Simulation summary

DFT (PBEsol) gives the rhenium titanium selenide ReTiSe4 (Cmmm) an enthalpy of formation of -0.44 eV per atom.
vdW-DF2 predicts that the cesium rubidium rhodium oxide CsRb2RhO4 (I-4m2) has a near-Fermi-level density of states (DOS, window half-width ≈ 0.2 eV) of 0.568 states/eV per atom, a spin polarization ratio near the Fermi energy of 93.80 % and a maximum local spin moment of 0.894 μB.
DFT (PBEsol) predicts that Fe4PtMn3 intermetallic (C2/m) (remark: doubtful) has an enthalpy of formation of -0.05 eV per atom.
M08-HX predicts that Ba2Ag2ZnO2S2 (I4/mmm) has a calculated E_gap of 4.66 eV.
hybrid DFT (HSE06) gives TaAl8 intermetallic (I4/mmm) a volume of 16.2 Å³/atom.
AM05 gives the calcium thallium oxide Ca6Tl2O (Fm-3m) (remark: doubtful: it includes the strain energy of another functional's geometry) an enthalpy of formation of -0.91 eV per atom.
PET-OMat-S (machine-learned potential) gives the strontium iridium phosphide SrIr4P3 (P4/mmm) a K_0 of 120 GPa.
hybrid DFT (HSE06) predicts that CoPtAl2 intermetallic (P2_1) (-1.5% uniaxial strain along [100]) (remark: doubtful) has a volume of 13.5 Å³/atom.